Computed values

CuHg2GaSe4 (I-4), +2.25% shear, axes [110] and [001] by SevenNet-0 (machine-learned potential) (remark: without LO-TO splitting) → highest Γ-point phonon frequency 216 cm^-1
Sc3Se2S2 (C2/m), biaxially strained by +3% in the (001) plane, cell otherwise fixed by PBEsol (remark: without LO-TO splitting) → highest Γ-point phonon frequency 293 cm^-1
Sc2AlInO6 (P21/c) by PBEsol (remark: without LO-TO splitting) → highest Γ-point phonon frequency 685 cm^-1
SrGa2H6 (R3m) by rVV10 (remark: without LO-TO splitting) → highest Γ-point phonon frequency 1795 cm^-1
BaLaFeO4 (I4mm) by MACE-MPA-0 (machine-learned potential) (remark: without LO-TO splitting) → highest Γ-point phonon frequency 519 cm^-1
Zn6S2TeSe3 (P1), +1.5% axial strain along [001] at fixed cross-section by r2SCAN (remark: without LO-TO splitting) → highest Γ-point phonon frequency 301 cm^-1
RbLi5H4At2 (C222) by r2SCAN (remark: without LO-TO splitting) → highest Γ-point phonon frequency 894 cm^-1
Al5N2P2As (Imm2) by r2SCAN (remark: without LO-TO splitting) → highest Γ-point phonon frequency 596 cm^-1
Sc2NiAl (P4/mmm) by MACE-MPA-0 (machine-learned potential) (remark: without LO-TO splitting) → highest Γ-point phonon frequency 252 cm^-1
Al7P5Sb2 (R3m) by PET-MAD-S 1.6 (machine-learned potential) (remark: without LO-TO splitting) → highest Γ-point phonon frequency 454 cm^-1
ZrCuSiAs-type CeCuOSe, constrained to the CeCuOTe lattice by PBEsol (remark: without LO-TO splitting) → highest Γ-point phonon frequency 388 cm^-1
hexagonal Sc3In (P63/mmc) by HSE06 (remark: without LO-TO splitting) → highest Γ-point phonon frequency 246 cm^-1
KTaO3 (Cmmm) by PBEsol (remark: without LO-TO splitting) → highest Γ-point phonon frequency 806 cm^-1 [experiment: KTaO3 (phase not stated): highest zone-centre phonon = 837 cm⁻¹ (12 K, LO4 mode, infrared)]
Ni3Zn3Al (R-3m) by PET-OMat-S (machine-learned potential) (remark: without LO-TO splitting) → highest Γ-point phonon frequency 333 cm^-1
SrTiPt2Ga (I-4m2), biaxially strained by -0.5% in the (001) plane by PET-OMAD-S (machine-learned potential) (remark: without LO-TO splitting) → highest Γ-point phonon frequency 247 cm^-1
ordered Hg0.5Zn0.5S (Pmc21) by PBEsol (remark: without LO-TO splitting) → highest Γ-point phonon frequency 325 cm^-1
BiSb3S4Te2 (Cm) by rVV10 (remark: without LO-TO splitting) → highest Γ-point phonon frequency 236 cm^-1
purple plague (AuAl2) (Fm-3m), +1.2% biaxial strain in the (001) plane by EAM (force field) (remark: without LO-TO splitting) → highest Γ-point phonon frequency 211 cm^-1
Ga2AlP2As (I-4m2) by GFN1-xTB (tight binding) (remark: without LO-TO splitting) → highest Γ-point phonon frequency 370 cm^-1
Zn4AlGa3O10 (Fmm2) by PBEsol (remark: without LO-TO splitting) → highest Γ-point phonon frequency 763 cm^-1
Y2Se3 (C2/m), +1.5% biaxial strain in the (001) plane by HSE06 (remark: without LO-TO splitting) → highest Γ-point phonon frequency 221 cm^-1
TiMoSSe3 (P3m1), biaxially strained by +0.8% in the (0001) plane by rVV10 (remark: without LO-TO splitting) → highest Γ-point phonon frequency 352 cm^-1
SnSTe (P-6m2), constrained to the TiSTe lattice by rVV10 (remark: without LO-TO splitting) → highest Γ-point phonon frequency 283 cm^-1
BaMg2Pt (R3m) by MACE-MPA-0 (machine-learned potential) (remark: without LO-TO splitting) → highest Γ-point phonon frequency 294 cm^-1
Sc2CdO4 (R3m), on the lattice of Sc2ZnO4 by PBEsol (remark: without LO-TO splitting) → highest Γ-point phonon frequency 699 cm^-1
Si3GeTe4I4 (P1), biaxially strained by -0.75% in the (010) plane by PET-OMat-S+D3(BJ) (machine-learned potential) (remark: without LO-TO splitting) → highest Γ-point phonon frequency 466 cm^-1
Ga2Al2As3Sb (Cmm2), +1% uniaxial strain parallel to [010] by MACE-MPA-0 (machine-learned potential) (remark: without LO-TO splitting) → highest Γ-point phonon frequency 318 cm^-1
Nb8AsP7 (Cmm2), at 6 GPa by r2SCAN (remark: without LO-TO splitting) → highest Γ-point phonon frequency 413 cm^-1
cristobalite-type PNO (I212121), -1.6% uniaxial strain parallel to [100] by PBEsol (remark: without LO-TO splitting) → highest Γ-point phonon frequency 1246 cm^-1
LiHgBr3 (C2/m) by r2SCAN+D3(BJ) (remark: without LO-TO splitting) → highest Γ-point phonon frequency 281 cm^-1
MoAl (Pm-3m) by HSE06 (remark: without LO-TO splitting) → highest Γ-point phonon frequency 330 cm^-1
RuRh2Ag (P3m1) by r2SCAN (remark: without LO-TO splitting) → highest Γ-point phonon frequency 253 cm^-1